Formula; Symmetry; Case; Theory; Remark; Result
trigonal Co4Fe3Ge2; P-3m1, #164; (01-13)-oriented surface; r2SCAN meta-GGA; on (01−13), O next to Fe, H to Co; "DFT-r2SCAN reaction barrier for H2O dissociation starting from the free molecule and clean surface 0.08 eV; DFT-r2SCAN reaction barrier for H2O dissociation from the adsorbed molecular precursor 0.55 eV; DFT-r2SCAN transition-state energy for bond cleavage in H2O 0.08 eV"
Hf2Sn; Pnma; (210) surface; r2SCAN meta-GGA; on (210), with the saddle 0.63 eV below the gas; DFT-r2SCAN reaction barrier for H2O dissociation starting from the free molecule and clean surface 0.00 eV
rhombohedral HfN2Ti; R-3m, #166; (10-14)-oriented surface; r2SCAN meta-GGA; on (10−14), with the saddle 0.55 eV below the gas; DFT-r2SCAN reaction barrier for H2O dissociation starting from the free molecule and clean surface 0.00 eV
triclinic Hf7N8; P-1, #2; (2 1 2)-oriented surface; r2SCAN meta-GGA; on (212), with the saddle 0.85 eV below the gas; DFT-r2SCAN reaction barrier for H2O dissociation starting from the free molecule and clean surface 0.00 eV
tetragonal Nb2RuTa2; I4/mmm, #139; (1 1 0)-oriented surface; r2SCAN meta-GGA; on (110), with the saddle 0.68 eV below the gas; DFT-r2SCAN reaction barrier for H2O dissociation starting from the free molecule and clean surface 0.00 eV
hexagonal Ni2Si3; P63/mmc, #194; (0001)-oriented surface; r2SCAN meta-GGA; on (0001), with the saddle 0.04 eV below the gas; DFT-r2SCAN reaction barrier for H2O dissociation starting from the free molecule and clean surface 0.00 eV
rhombohedral Co8GaHf3; R3m, #160; (0001)-oriented surface; r2SCAN meta-GGA; on the Ga side of (0001), with the saddle 0.12 eV below the gas; DFT-r2SCAN reaction barrier for H2O dissociation starting from the free molecule and clean surface 0.00 eV
cubic RhSn; P213, #198; (1 0 0)-oriented surface; r2SCAN meta-GGA; on (100), O next to Sn, H to Rh; "DFT-r2SCAN reaction barrier for H2O dissociation starting from the free molecule and clean surface 0.58 eV; DFT-r2SCAN reaction barrier for H2O dissociation from the adsorbed molecular precursor 0.91 eV; DFT-r2SCAN transition-state energy for bond cleavage in H2O 0.58 eV; final-state energy for H2O dissociation onto adjacent sites (r2SCAN) 0.09 eV"
monoclinic Ba3Sb3Sc; P21/c, #14; (0 0 1)-oriented surface; r2SCAN meta-GGA; on (001), with the saddle 0.55 eV below the gas; DFT-r2SCAN reaction barrier for H2O dissociation starting from the free molecule and clean surface 0.00 eV
orthorhombic InSr; Fdd2, #43; (0 1 0)-oriented surface; r2SCAN meta-GGA; on (010), with the saddle 0.65 eV below the gas; DFT-r2SCAN reaction barrier for H2O dissociation starting from the free molecule and clean surface 0.00 eV
tetragonal Sb2SiTi5; I4/mcm, #140; (1 0 0)-oriented surface; r2SCAN meta-GGA; on (100), with the saddle 1.06 eV below the gas; DFT-r2SCAN reaction barrier for H2O dissociation starting from the free molecule and clean surface 0.00 eV
rhombohedral BiErO3; R3c, #161; (11-20)-oriented surface; r2SCAN meta-GGA; on (11−20), with the saddle 1.12 eV below the gas; DFT-r2SCAN reaction barrier for H2O dissociation starting from the free molecule and clean surface 0.00 eV
NiPdTe; Pnma; (210) surface; r2SCAN meta-GGA; on (210), O next to Ni, H to Ni and Pd; "DFT-r2SCAN reaction barrier for H2O dissociation starting from the free molecule and clean surface 0.98 eV; DFT-r2SCAN reaction barrier for H2O dissociation from the adsorbed molecular precursor 1.30 eV; DFT-r2SCAN transition-state energy for bond cleavage in H2O 0.98 eV; final-state energy for H2O dissociation onto adjacent sites (r2SCAN) 0.57 eV"
C49 titanium digermanide; -; (0 1 0)-oriented surface; r2SCAN meta-GGA; on the Ti side of (010), O next to Ti, H to Ge and Ti; "DFT-r2SCAN reaction barrier for H2O dissociation starting from the free molecule and clean surface 0.14 eV; DFT-r2SCAN reaction barrier for H2O dissociation from the adsorbed molecular precursor 0.88 eV; DFT-r2SCAN transition-state energy for bond cleavage in H2O 0.141 eV"
orthorhombic B4Nb2Ta; Immm, #71; (0 0 1)-oriented surface; r2SCAN meta-GGA; on (001), with the saddle 0.81 eV below the gas; DFT-r2SCAN reaction barrier for H2O dissociation starting from the free molecule and clean surface 0.00 eV
Ti4TaIr; C2/m; (010) surface; r2SCAN meta-GGA; on (010), with the saddle 1.00 eV below the gas; DFT-r2SCAN reaction barrier for H2O dissociation starting from the free molecule and clean surface 0.00 eV